Compound & Space group & System & Functional & Remark & Result & observed \\
\hline
intermetallic Pt$_2$Cu(0001) & P6$_3$/mmc, #194 & 6.6 Å thick & DFT-PBEsol & - & work function 5.92 eV & - \\
Ti2Zn5Sn & Pbam & Zr substituting for Ti, 1 in 8 & DFT-HSE06 & - & substitution energy -0.45 eV & - \\
CdZnS2 & I-4m2 & In substituting for Zn, 1 in 8 & DFT-HSE06 & - & calculated widest gap near the Fermi level 1.921 eV; calculated gap between filled and empty levels 0.000 eV & - \\
ordered In$_{0.8}$Ga$_{0.2}$As$_{0.8}$Sb$_{0.2}$(010) & Cm, #8 & 4.3 Å thick & MACE-MPA-0+D3(BJ) (machine-learned potential) & - & surface energy 0.57 J/m² & - \\
ordered Ca$_3$Si$_{0.5}$Ge$_{0.5}$N$_3$ & R3, #146 & - & DFT-PBEsol & - & energy of formation -1.09 eV per atom & - \\
CaPtF$_6$ (calcium platinum fluoride) & R$\bar{3}$, #148 & Lu-on-Ca substitution (LuCa), 1/4 substitution & DFT-HSE06 & doubtful: it includes the strain energy of another functional's geometry & substitution energy -0.56 eV & - \\
Ga6Al2P3As5 & Pm & neutral Ga-on-Al antisite (site 1 of 2), 32-atom cell, from the pure elements & SevenNet-l3i5 (machine-learned potential) & - & defect formation energy 0.35 eV & - \\
CuMnTe$_2$ (copper manganese telluride) & P$\bar{4}$m2, #115 & neutral native Cu interstitial (Cu$_\text{i}$), 32-atom simulation cell & rev-vdW-DF2 & - & density of states within about 0.4 eV of the Fermi level 0.405 states/eV per atom; spin polarisation near the Fermi level 73.59 %; net spin moment of the cell 32.97 μB; largest spin moment on one atom 3.922 μB & - \\
intermetallic Hf$_8$FeCoZn$_2$ & I4/mmm, #139 & - & DFT-r2SCAN & - & energy of formation -0.17 eV per atom & - \\
PbI$_2$ (lead iodide) & P3m1, #156 & - & rVV10 & - & energy of formation -0.99 eV per atom & PbI2 (trigonal, P-3m1): formation enthalpy -175.5 kJ/mol, or -0.6063 eV/atom (298 K) \\
intermetallic CuHf$_2$Bi$_3$ & P$\bar{4}$m2, #115 & neutral Bi vacancy (VBi) (5-fold site), 24-atom simulation cell & DFT-PBEsol & - & density of states within about 0.4 eV of the Fermi level 0.582 states/eV per atom & - \\
intermetallic Y$_3$Rh$_2$ & R$\bar{3}$, #148 & neutral interstitial N atom (N$_\text{i}$), 30-atom simulation cell, with respect to the elemental phases & DFT-r2SCAN & - & defect formation energy -3.06 eV & - \\
Sr$_3$GeO & Imma, #74 & As-on-Ge substitution (AsGe), 1/8 substitution & DFT-PBEsol & - & substitution energy -0.72 eV & - \\
Au$_6$Si (gold silicide) & P4/mmm, #123 & Pt-on-Au substitution (PtAu) (site 2 of 3), 1/24 substitution & DFT-r2SCAN & - & density of states within about 0.4 eV of the Fermi level 0.330 states/eV per atom & - \\
kesterite SnZnCu$_2$Se$_4$ & I$\bar{4}$, #82 & Na-on-Sn substitution (NaSn), 1/4 substitution & DFT-r2SCAN & - & lattice constant a 5.693 Å; lattice constant c 11.44 Å; mean distance from the doped site to its 4 nearest neighbours 2.725 Å; change in volume per atom 0.288 % & - \\
CaNiSi3 & I4mm & - & r2SCAN+rVV10 & - & density of states within about 0.4 eV of the Fermi level 0.262 states/eV per atom & - \\